Simulation summary

We ran LDA on ScTaO4 (space group Pnc2) and found that its calculated E_gap is 3.5 eV.
When GaBNP (space group P-6m2) is calculated with PET-OMat-S+D3(BJ) (machine-learned potential) (remark: without LO-TO splitting), the ω_max(Γ) is 972 cm⁻¹.
We ran PBEsol on ordered InSe0.25S0.75 (space group Pm) and found that its conduction-band effective mass is 0.31 m_e.
We ran PBEsol on a sheet of CaCdCl4 and found that its min. optical phonon freq. at Γ (imag. as negative) is 53.99 cm⁻¹.